{"compound": "monolayer of MoS2, then modified (added O: 5.7 per nm²)", "system": "recoil ejection of S from the surface, kick along the outward normal to the S atom, which has 2 S-Mo and 1 S-S bonds to the surface and lies 4.55 Å below the highest atom, 1.40 nm² cell at 0 K, one trajectory after a recoil of 6.802 eV", "method": "r²SCAN molecular dynamics", "atomic-sphere-projected spin magnetic moment of the sulfur at 96.85 fs into the trajectory [μ_B]": 1.18, "atomic-sphere-projected spin magnetic moment of the sulfur at 117.7 fs into the trajectory [μ_B]": 1.18, "atomic-sphere-projected spin magnetic moment of the sulfur at 138.7 fs into the trajectory [μ_B]": 1.16}